DFT results

Formula, Case, Theory, Remark, Result
Ru(0001) (clean surface), "reaction [C2H5O]* + Ru(tmm)(CO)3 → [C2H5O]Ru(tmm)(CO)2* + CO (Ru(tmm)(CO)3 = tricarbonyl(trimethylenemethane)ruthenium) at a full inhibitor layer of ethanol (bound by EtOH → C2H5O* + ½ H2; 5.7 per nm²), less one molecule per cell,, in-plane cell area 1.57 nm²", rev-vdW-DF2//r²SCAN+rVV10, not checked against measurements; the top may be a constrained point on the way into the layer, apparent activation energy relative to the separated reactants 0.20 eV
amorphous SiO2 with 4.1 OH/nm², "reaction [CH3O3S]* + Ru(EtCp)2 → EtCp* + [CH3O3S]Ru(EtCp) (Ru(EtCp)2 = bis(ethylcyclopentadienyl)ruthenium) at a full inhibitor layer of methanesulfonic acid (bound by MeSO3H + OH* → CH3SO3* + H2O; 3.4 per nm²), in-plane cell area 1.45 nm²", HSE06-D3(BJ)//r²SCAN+rVV10, "not checked against measurements; from a constrained structure, not a true saddle; one patch of a glass that a learned potential made; the constraint may raise the top; the slab has a lower form", apparent activation energy relative to the separated reactants 3.10 eV; Ea from the adsorbed state 3.94 eV
amorphous Ta2O5 with 4.7 OH/nm², "reaction O-H* + MoO2Cl2 → O-MoO2Cl* + HCl at a full inhibitor layer of butanethiol (bound by BuSH + OH* → C4H9S* + H2O; 3.1 per nm²), in-plane cell area 1.27 nm²", rev-vdW-DF2//r²SCAN+rVV10, not checked against measurements; one patch of a glass that a learned potential made; the slab has a lower form, "apparent activation energy relative to the separated reactants 0.18 eV; Ea from the adsorbed state 0.92 eV; shift of the transition-state energy by the inhibitor, inhibited less uninhibited surface, each at its best site 1.32 eV; final-state energy with products adsorbed, relative to reactants at infinite separation -0.23 eV; energy of the separated products relative to the separated reactants 0.04 eV"
a-Si3N4 with an areal density of 4.3 per nm² for NH2 and 4.3 per nm² for NH, "reaction N-H* + Ru(tmm)(CO)3 → N-Ru(CO)3(tmm·H)* (Ru(tmm)(CO)3 = tricarbonyl(trimethylenemethane)ruthenium) at a full inhibitor layer of butyltrihydroxysilane (bound by Si(nBu)(OH)3 + NH2* → SiC4H11O3* + NH3; 3.4 per nm²), less one molecule per cell,, in-plane cell area 1.16 nm²", r²SCAN+rVV10, not checked against measurements; its edge-sharing tetrahedra may be unusually reactive; one patch of a glass that a learned potential made; the reference layer relaxed to a lower form; the slab has a lower form, "apparent activation energy relative to the separated reactants 1.24 eV; Ea from the adsorbed state 1.97 eV; shift of the transition-state energy by the inhibitor, inhibited less uninhibited surface, each at its best site 0.87 eV; final-state energy with products adsorbed, relative to reactants at infinite separation 0.63 eV"